1. the gas-phase dissociative ionization e⁻ + SnF2Br → SnF2⁺ + Br + 2 e⁻: r2SCAN-D4//ωB97X-D3(BJ) (remark: not checked against measurements) thermochemical threshold energy at 0 K 12.21 eV
2. gas-phase dissociative electron attachment e⁻ + GeCl3(SMe) → GeCl2(SMe) + Cl⁻: r2SCAN-D4//ωB97X-D3(BJ) (remark: not checked against measurements) thermochemical threshold energy at 0 K 0.11 eV